Cu-for-Al substitution at the Al3Sc(111)‖w-AlN(000-1) (N-terminated) coincidence interface (solute substitution for Al at a distance of 3.2 Å from the interface plane, one solute per 1.16 nm², 4:13 surface-cell coincidence, 13.9° rotation, strain on AlN 3.2% and 3.2%) was studied in DFT (r2SCAN) (remark: not checked against measurements; an idealized interface, with no sites tried inside the AlN), where its energy change on moving the solute from a substitutional site in bulk Al3Sc to the segregation site equals 0.02 eV.